ruthenium (space group P6₃/mmc), N_i–S_Ru defect pair, 96-site cell, d_pair = 4.33 Å, 1 host neighbor in common, CN(N–Ru) = 5 by r2SCAN (remark: not checked against measurements; the interaction reaches far, so further shells and periodic images may matter) → Eb (positive if bound) 0.387 eV
Mo (space group Im-3m), Mn-N pair (Mn on Mo's site and interstitial N), 108-site supercell, 1.85 Å apart, sharing 4 host neighbours, N beside 5 Mo by RPBE on rescaled r2SCAN geometries (remark: not checked against measurements; the functionals find different magnetic states; the interaction reaches far, so further shells and periodic images may matter) → Eb (positive if bound) 0.775 eV